DFT results

Within TM, B2 Mo1 Nb2 W1 (space group Pm) (remark: doubtful: it includes the strain energy of another functional's geometry) is found to have an energy of mixing from NbMoB and NbWB in the Cmcm structure of -1.511 meV/atom.